Calculated properties

formula	case	theory	remark	result
α-AlF3(01-12) at its fivefold site	reaction Al* + 3 F* + 2 SiI4(g) → Al vacancy + AlFI2(g) + 2 SiFI3(g) at a top Al atom (originally bonded to 5 F), 1.92 nm² cell	RPBE//r2SCAN+rVV10	r2SCAN+rVV10 missed its lab check on which materials etch	overall reaction energy, normalized per atom removed 2.82 eV
a-TiO2 (4.1 OH/nm²)	reaction C4H9S* + H2 → BuSH + H* at a full inhibitor layer of butanethiol (bound by BuSH + OH* → C4H9S* + H2O; 2.7 per nm²), slab cell with a surface area of 1.46 nm²	r2SCAN+rVV10	one patch of a glass that a learned potential made	Bader net atomic charge of the reacting Ti at the saddle point 2.19 e; Bader net atomic charge of the reacting S at the saddle point -0.28 e
[Sn(H2O)6]⁴⁺(aq)	geometry: octahedral, multiplicity: 1	ωB97M-V/SMD//B3LYP-D4 with no outer waters	-	Sn–O(H2O) WBI 0.45
the gas-phase dissociative ionization e⁻ + GeH(OMe) → Ge(OMe) + H⁺ + 2 e⁻	-	r2SCAN-D4//ωB97X-D3(BJ)	not checked against measurements	thermochemical reaction threshold ΔE(0 K) 16.44 eV
hafnon (HfSiO4)	O vacancy defect (VO), charge -1, spin 1/2, about Cs symmetry, nucleus: Si with 4 O at 1.59 to 1.64 Å, 3.16 Å from the atom with the most spin	r2SCAN on HSE06 geometries	this charge is never the stable one	Voronoi atomic spin population ρ 0.008 electrons
free pair of neutral potassium and selenium atoms	lowest-energy state found, μ > 0 for Se(δ+) polarity	scalar-relativistic r2SCAN	-	dipole moment function μ(R) at R = 0.5 Å -2.30 D; dipole moment function μ(R) at R = 0.6 Å -0.75 D; dipole moment function μ(R) at R = 0.7 Å -2.08 D; dipole moment function μ(R) at R = 0.8 Å -2.81 D; dipole moment function μ(R) at R = 0.9 Å -2.71 D; dipole moment function μ(R) at R = 1 Å -2.66 D
single Ru adatom on the Mo(110) surface whose outermost layer is one-quarter Sn	-	transition-state theory on PBEsol with r2SCAN+rVV10's prefactor	not checked against measurements; the added element's arrangement is assumed; the prefactor is assumed, and may be tenfold off	exchange rate per path with a surface atom at 25 °C 0.017 s⁻¹; exchange rate per path with a surface atom at 100 °C 10 s⁻¹; exchange rate per path with a surface atom at 250 °C 15000 s⁻¹; exchange rate per path with a surface atom at 400 °C 840000 s⁻¹
CoCp2 adsorbed on amorphous SiO2 with 4.1 Si-CH3 per nm²	molecular adsorption, coverage 0.69 nm⁻²	r2SCAN+rVV10	not checked against measurements; one small patch, and a learned potential made the glass	ΔE_ads (negative means binding) -0.51 eV